[r²SCAN] Cu2BeGeS4 (I-42m), neutral Cu vacancy, Cu-rich: formation enthalpy = 0.46 eV